Simulation summary

formula & case & method & remark & result \\
\hline
loss of one H atom from adsorbed CH$_3$CCH to the surface, forming CH$_2$CCH* and H*, on Si-terminated NiSi$_2$(111) & - & optB88-vdW//rev-vdW-DF2 & not checked against measurements & reaction energy (each species adsorbed separately) 0.35 eV \\
bare W(110) surface & reaction Hf(NEtMe)4 → C12H31HfN4* + H* (by C-H scission; Hf(NEtMe)4 = tetrakis(ethylmethylamido)hafnium) at a full inhibitor layer of acetic acid (bound by AcOH → C2H3O2* + ½ H2; 7.4 per nm²), less one molecule per cell,, 1.48 nm² cell & rev-vdW-DF2//r2SCAN+rVV10 & not checked against measurements & reaction energy (from the separated reactants to the adsorbed products) 1.22 eV \\